[PBE] Mn2RuPt in I4/mmm: computed band gap = 0.00 eV
[r2SCAN+U] Ba6Cr5SiO16 in Imm2: formation energy = -2.78 eV/atom